- rearranged bare C54-TiSi2(001) carrying 11.5 adsorbed F per nm², 1.57 nm² surface cell: r²SCAN+rVV10 (remark: a rebuilt layer, which a real surface needn't reach; from a provisional projection) mean ICOHP for F-Si pairs where the added F binds to 1 Si -9.06 eV, ICOBI bond index of the F–Si bonds, averaged over added F with Si coordination number 1 0.68